Computed values

Cl-doped ZnSe (F-43m, 3.4×10²⁰ cm⁻³, 1.56% of Se sites substituted), neutral dopants in a periodic supercell, undoped r2SCAN lattice parameters, without SOC
functional: TASK on r2SCAN geometries
remark: the same calculation in HSE06 missed its lab check
calculated dopant-induced band-gap change ΔEg between host-derived band edges: -0.040 eV

diamond (Fd-3m) with B on 0.781% of the C sites (1.4×10²¹ cm⁻³), periodic array of neutral dopants, at the undoped r2SCAN lattice, no spin-orbit coupling
functional: LAK on r2SCAN geometries
remark: the same calculation in HSE06 missed its lab check
calculated dopant-induced band-gap change ΔEg between host-derived band edges: -0.112 eV

Pb-substituted Si₃Ge (P-4m2, 12.5% of the Ge sublattice, dopant concentration 1.5×10²¹ cm⁻³), ordered alloy supercell, periodic charge-neutral doping, pristine r2SCAN lattice constants, SOC not included
functional: HSE06 on r2SCAN geometries
remark: this method missed its lab check
calculated dopant-induced band-gap change ΔEg between host-derived band edges: -0.217 eV

HfS2 (P-3m1) with N on 5.56% of the S sites (1.7×10²¹ cm⁻³), bulk layered crystal, periodic array of neutral dopants, at the undoped r2SCAN+rVV10 lattice, no spin-orbit coupling
functional: HSE06 on r2SCAN+rVV10 geometries
remark: this method missed its lab check
calculated dopant-induced band-gap change ΔEg between host-derived band edges: 0.211 eV